Crystal & Space group & Case & Method & Strong-absorption onset (α = 10 μm⁻¹) [eV] & Reflectance R at λ = 589 nm [%] & Refractive index at 589 nm & k (589 nm) & Refractive index at 193 nm & k (193 nm) & measured \\
\hline
Kr (krypton) & Fm-3m & - & DFT-LDA & 7.591 & 5.262 & 1.595 & 0.000 & 1.810 & 0.000 & Kr (solid, Fm-3m): refractive index = 1.367 (at 589 nm, 67 K) \\
ZnSiP2 (zinc silicon phosphide) & Pna21 & under uniaxial strain of +0.75% in the [100] direction & r²SCANh & 3.438 & 27.56 & 3.211 & 0.000 & 2.195 & 2.878 & unstrained ZnSiP2 (I-42d): refractive index = 3.06 (at 900 nm, in the basal plane, 300 K) \\
Cu2ZnSnS4 & Pmn21 & at 4 GPa & hybrid DFT (HSE06) & 3.165 & 20.70 & 2.657 & 0.168 & 2.593 & 1.332 & Cu2ZnSnS4 (I-4) at ambient pressure: refractive index = 2.817 (at 590.4 nm, 300 K, spectroscopic ellipsometry) \\
V2AgO6 & P-1 & - & DFT (PBEsol) & 1.635 & 23.64 & 2.666 & 0.724 & 1.466 & 1.492 & - \\